Calculated properties

Compound & Symmetry & System & Method & Remark & Result \\
\hline
polar orthorhombic (Pca21) Hf$_{0.5}$Zr$_{0.5}$O$_{2}$ with Si on 6.25% of the cation sites & - & (111) film at -1% biaxial strain, one quasi-random Hf15Zr15Si2O64 cell, uniform polarization reversal with oxygen crossing the cation planes, through Pbcm & r2SCAN+rVV10 & - & mean displacement of the anion sublattice relative to the cation sublattice 0.808 Å; mean effective charge of an anion over its switching displacement -2.04 e \\
rutile-type TiO$_{2}$–HfO$_{2}$ superlattice with (001) interfaces & - & 1 and 3 cation planes in turn, stress-free, space group Cmmm & DFT-PBEsol & not checked against measurements & wavenumber of the lowest-lying optic mode at the Brillouin-zone centre (24-atom cell, no LO–TO splitting) 51 cm^-1; max. optical phonon freq. at Γ (24-atom cell, no NAC) 800 cm^-1 \\
AlMo$_{3}$ & #223 & (210) surface plane, outer planes as cut: Mo/AlMo4/Mo/Al at depths of 0.0/0.6/1.1/1.7 Å & rev-vdW-DF2 & not checked against measurements & workfunction 4.61 eV \\
neutral Ir atom interacting with a neutral Pb atom in vacuum & - & lowest electronic state found, relative to the separate atoms & scalar-relativistic LDA & not checked against measurements & interaction potential at an internuclear distance of 0.45 Å 8196.7 eV; interaction potential at an internuclear distance of 0.5 Å 5690.8 eV; interaction potential at an internuclear distance of 0.6 Å 2970.3 eV; interaction potential at an internuclear distance of 0.7 Å 1667.0 eV; interaction potential at an internuclear distance of 0.8 Å 976.1 eV; interaction potential at an internuclear distance of 0.9 Å 591.4 eV \\
HfZrO4 & Pc & Pd migration by the interstitial mechanism, an ordered alloy, path: the lowest for long-range travel along one line, charge 0 & DFT-r2SCAN & not checked against measurements & E$_{mig}$ 0.97 eV \\
H_i close to the Si(001)–Si$_{3}$N$_{4}$ boundary & - & 1.3 Å into the amorphous Si3N4 from interface 2, bonded to 1 N at charge +1, bonded to 1 Si at charge -1, Fermi level at the VBM of Si, against H2 molecules & DFT-HSE06 & one site in one model; its depth differs with its charge; not checked against measurements & formation energy for a defect charge of -1 1.46 eV \\
indium gallium zinc oxide (InGaZnO$_{4}$) & #10 & N–Si complex ($\mathrm{N_{O}}$–$\mathrm{Si_{Ga}}$), Ga and Zn ordered in rows, charge +2, C1 symmetry, local vibrational mode: the 2nd highest of 3 & PBEsol at r2SCAN's lattice & its lab check passed, but had no case like this & vibrational frequency in the harmonic approximation 863 cm^-1 \\
gaseous In(dmap)2Cl & - & from the crystal with space group P-1, 2 formula units per primitive cell, hypothetical packing copied from the Ga analogue & rev-vdW-DF2 & - & total dipole moment 2.14 D; mean bond length ⟨d(In–Cl)⟩ 2.399 Å; mean bond length ⟨d(In–O)⟩ 2.074 Å; mean bond length ⟨d(In–N)⟩ 2.368 Å \\
In-Ga-Zn oxide (amorphous, 10:1:1 metal atomic ratio) & - & Ga atom (neighbours O at 1.80, 1.87 and 1.90 Å; H at 1.59 Å; nearest metal In at 3.03 Å; 1.59 Å from the defect) at an O vacancy holding one H (charge -1; as H on metal; the missing O was bonded to 2 In and 1 Ga; nearest metals Ga at 2.0 Å, In at 2.7 Å, In at 3.0 Å, In at 3.1 Å and In at 3.4 Å) & DFT-r2SCAN & such values missed their lab check; a learned potential made the glass; it may ionize in a larger cell; metals trap two of the electrons, and in HSE06 such forms are almost never as stable as charge +1; includes a lasting rearrangement of the glass & ⁷¹Ga NMR quadrupolar coupling parameter C_Q -18.1 MHz; electric-field-gradient (EFG) asymmetry η 0.44 \\
gaseous MoOCl(OiPr) & - & name: chloro(isopropoxo)oxomolybdenum & r2SCAN-D4//ωB97X-D3(BJ) & the singlet is spin-contaminated, so the true gap may differ much & E$_{el}$(S = 0) − E$_{el}$(S = 1) 0.15 eV \\
single Au atom on freestanding 1H-MoTe$_{2}$ monolayer with one Te vacancy in the top Te layer & - & - & HSE06+rVV10 on r2SCAN+rVV10 geometries & the same calculation in r2SCAN+rVV10 missed its lab check & binding strength at the deepest site, measured from the isolated atom (positive if bound) 3.98 eV; transition-state energy relative to the isolated atom, for passage through the sheet -1.15 eV; energy at the most stable site relative to an adatom on the pristine sheet -2.73 eV; transition-state energy for passing through the sheet, relative to an adatom on the pristine sheet 0.10 eV \\
the product complex of the gas-phase protolysis Al(CH3CH(CH3)O)(CH3)2 + HI → Al(CH3)2I + CH3CH(CH3)OH & - & singlet & PBE0-D3(BJ)//ωB97X-D3(BJ) & not checked against measurements & enthalpy at 298 K with respect to the infinitely separated reactants -126.7 kJ mol⁻¹ \\
gas-phase ligand-exchange reaction PtF$_{6}$ + BH$_{3}$ → PtHF$_{5}$ + BH$_{2}$F & - & - & PBE0-D3(BJ)//ωB97X-D3(BJ) & not checked against measurements; a species has a lower, rearranged form; strong spin-orbit coupling is left out & heat of reaction ΔH at 298 K -248.2 kJ mol⁻¹ \\
EtCOOH adsorbed on α-quartz SiO2(0001) with 9.7 geminal silanols per nm² & - & coverage 0.70 per nm², intact & HSE06-D3//r2SCAN+rVV10 & the same calculation in r2SCAN+rVV10 missed its lab check & E$_{slab}$+ads − E$_{slab}$ − E$_{ads}$,free -0.74 eV \\
In-Ga-Zn oxide (amorphous, 1:1:4 metal atomic ratio) & - & O atom (bonded to 1 Ga and 2 Zn; to 1 Ga and 3 Zn without the defect; 3.63 Å from the defect) at interstitial H (charge -1; as a hydroxyl; nearest metals In at 2.4 Å, Zn at 2.5 Å, In at 2.6 Å, Zn at 2.6 Å and Ga at 3.5 Å) & LAK on r2SCAN geometries & such values missed their lab check; a learned potential made the glass; it may ionize in a larger cell; metals trap two of the electrons, and in HSE06 such forms are almost never as stable as charge +1 & oxygen-17 quadrupolar coupling C_Q -4.02 MHz \\
monoclinic (P21/c) ZrO2 with Y on 3.12% of the cation sites and F on 1.56% of the anion sites & - & stress-free, one quasi-random Zr31YO63F cell & HSE06 on r2SCAN+rVV10 geometries & not checked against measurements & energy referenced to the polar Pca21 structure -59.7 meV per formula unit \\
In-Ga-Zn oxide (amorphous, 4:1:1 metal atomic ratio) & - & In atom (bonded to 5 O; to 6 O without the defect; 2.81 Å from the defect) at interstitial H (charge +1; as a hydroxyl; nearest metals In at 2.4 Å, In at 2.8 Å, In at 2.8 Å, In at 2.9 Å and Ga at 3.0 Å) & DFT-r2SCAN & not checked against measurements; a learned potential made the glass; without the cell's charged background, about 0.2 eV higher per unit of positive charge; with the core hole its sign may differ & ΔE$_{B}$(In 1s, initial state) with respect to the pristine-film In average -0.04 eV; initial-state indium 1s core-electron binding energy minus that of the same atom without the defect 0.39 eV \\
the reaction Co(CH2CCH2)(CO)3* → Co(CH2CCH2)(CO)2* + CO* on Co(0001) & - & - & rev-vdW-DF2 & this method puts whole depositions too far uphill & reaction energy relative to isolated adsorbed species, without coadsorbate interactions -0.13 eV \\
diamond cubic elemental silicon & - & vacancy–vacancy complex ($\mathrm{V_{Si}}$–$\mathrm{V_{Si}}$), charge +1, spin 1/2, about C2h symmetry, nucleus: Si with 3 Si at 2.33 to 2.34 Å, with the most spin, mean of 2 alike & r2SCAN on HSE06 geometries & the ground state is unsure; not the lowest state that a search found & Voronoi atomic spin population ρ 0.359 electrons \\
In-Ga-Zn oxide (amorphous, 4:2:3 metal atomic ratio) & - & Zn atom (bonded to 4 O; 3.59 Å from the defect) at an O vacancy holding one H (charge +1; as H on metal; the missing O was bonded to 3 In and 1 Zn; nearest metals In at 1.9 Å, Zn at 2.0 Å, In at 2.5 Å, In at 3.1 Å and Zn at 3.5 Å) & HSE06 on r2SCAN geometries & such values missed their lab check; a learned potential made the glass & zinc-67 quadrupolar coupling C_Q -15.6 MHz \\
single Au adatom on 1L-WSe$_{2}$ & - & - & r2SCAN+rVV10 & - & d$_{min}$(adatom–Se) at the saddle point of the lowest-energy hopping path 2.47 Å; height h at the TS of the most favorable hop, above the top atom of the clean surface 2.37 Å; Bader charge at the transition state of the lowest-barrier hop -0.16 e; magnitude of the Hirshfeld atomic spin population N↑ − N↓ of the adatom at the easiest hop's saddle point 0.66 μB \\
dissociation of adsorbed MoNF$_{5}$ into adsorbed MoF$_{5}$ and N on Mo/N-terminated β-Mo$_{2}$N(001) & - & - & optB88-vdW//rev-vdW-DF2 & the same calculation in rev-vdW-DF2 missed its lab check & activation barrier relative to the adsorbed reactant 0.68 eV \\
gaseous GeMe2(OMe)2 & - & name: dimethoxydimethylgermane & ωB97X-D3(BJ) & - & Hirshfeld charge on Ge 0.52 e; net charge on each methyl ligand from Hirshfeld population analysis -0.05 e; net Hirshfeld charge per methoxo group -0.21 e \\
electron-attachment-induced dissociation of gaseous CoF into F⁻ and a neutral cobalt atom & - & - & r2SCAN-D4//ωB97X-D3(BJ) & not checked against measurements; a ground state's spin is unsure & 0 K thermochemical threshold energy 1.41 eV \\